We ran DFT-r2SCAN on La<sub>2</sub>CoO<sub>2</sub>Se<sub>2</sub> (P4<sub>2</sub>/nmc) and found that its volume is 20.4 Å³/atom.
When CsLi<sub>2</sub>Cl<sub>3</sub> (I4/mmm) is calculated with DFT-PBE, the volume is 25.0 Å³/atom.
We ran DFT-PBE on Li<sub>3</sub>Si (R-3m) and found that its volume is 14.5 Å³/atom.
When Na<sub>2</sub>(OH)Br (P2<sub>1</sub>/m) is calculated with DFT-PBE, the volume is 21.0 Å³/atom.